rutile SnO2 in P42/mnm, #136 | HSE06 hybrid DFT | high-frequency relative permittivity: 3.89; vs expt.: electronic permittivity 4 (rutile, directional average)
Ba3Sr2Ti5O15 in C2/m, #12 | DFT (PBE) | high-frequency relative permittivity: 6.55
stibiocolumbite (NbSbO4) | HSEsol | high-frequency relative permittivity: 5.31
γ-CuBr | BLYP | high-frequency relative permittivity: 6.20; vs expt.: electronic permittivity 4.4
BeAl2O4 in Pnma | BLYP | high-frequency relative permittivity: 3.11
paraelectric SbSI | revPBE (remark: it relaxed far from the starting structure) | high-frequency relative permittivity: 4.41; vs expt.: SbSI (phase not stated): electronic permittivity 10 (along c, 295 K)
zinc-blende CuI | HSE06 hybrid DFT | high-frequency relative permittivity: 4.93; vs expt.: electronic permittivity 5.5 (zincblende)
scheelite-type BaMoO4 in I41/a | r2SCAN meta-GGA | high-frequency relative permittivity: 3.37